First-principles data

MgZnTe2 (P3m1) / PBEsol / calculated bandgap energy 1.46 eV
MgCdZnO<sub>3</sub> (P3m1), -0.5% biaxial strain in the (0001) plane / PBEsol / volume 13.1 Å3/atom
SnPbSeTe, 2D form / HSE06@PBE / calculated bandgap energy 0.74 eV
Bi5Sb3Se12 (Pm) / MACE-MPA-0+D3(BJ) (machine-learned potential) (remark: without LO-TO splitting) / maximum zone-center phonon frequency (no LO-TO splitting) 198 cm^-1
Si2CGe (P-4m2), -1% uniaxial strain along [110] / GFN1-xTB (tight binding) / volume 16.2 Å3/atom
MoCrC<sub>2</sub> (P6<sub>3</sub>/mmc) / PBE (remark: doubtful: the average over energy may be far from the value at the Fermi level itself, and can even change the other way) / electronic density of states near the Fermi level (within about 0.2 eV) 0.318 states/eV per atom
GeSi2Sb4 (P21/m) / PET-OMat-S (machine-learned potential) / ΔH<sub>f</sub> 0.33 eV per atom
SrAg<sub>2</sub>Si<sub>2</sub> (I4/mmm), -1% biaxial strain in the (001) plane / PBEsol / ε<sub>zz</sub> (z normal to the (001) plane) 0.881 %
AlB<sub>5</sub>N<sub>5</sub>P (P3m1) / PBE+D3(BJ) / volume 10.1 Å3/atom
TaNb<sub>3</sub>S<sub>8</sub> (R3m) / GFN1-xTB (tight binding) / calculated bandgap energy 0.00 eV
ScTeCl, sheet, +1.2% uniaxial strain in its plane, at right angles to a shortest lattice vector / LDA / a-axis lattice constant 4.290 Å / b-axis length 6.003 Å / mean distance to the closest neighbouring atom 2.414 Å / height difference Δz between the highest and lowest atoms 5.666 Å / shortest Te–X distance (X in the first shell) 2.775 Å / maximum first-shell Te–neighbour separation r<sub>max</sub> 2.785 Å
In<sub>5</sub>AlN<sub>6</sub> (Cm) / BLYP / ΔH<sub>f</sub> -0.23 eV per atom
SbSe<sub>3</sub> (P4/mmm) / PBEsol (remark: without LO-TO splitting) / maximum zone-center phonon frequency (no LO-TO splitting) 119 cm^-1
Ta (Im-3m), at 20 GPa / r²SCAN / calculated bandgap energy 0.00 eV; vs measured: Ta (Im-3m) at ambient pressure: band gap = 0 eV (a metal, no gap)
PbTi<sub>2</sub>ZrO<sub>6</sub> (R32) / vdW-DF-C09 / electronic density of states near the Fermi level (within about 0.2 eV) 0.538 states/eV per atom / spin polarisation in the vicinity of the Fermi level 41.94 % / maximum site-projected spin moment 0.590 μ_B
Ce<sub>2</sub>BiO<sub>2</sub> (I4/mmm) / PBE / electronic density of states near the Fermi level (within about 0.2 eV) 2.116 states/eV per atom / spin polarisation in the vicinity of the Fermi level 91.34 % / maximum site-projected spin moment 0.512 μ_B